Calculations on KBiZr2O6 (Pmm2) (+1.2% uniaxial strain along [010]) with MACE-MPA-0 (machine-learned potential) yield a V/N of 15.2 Å3/atom.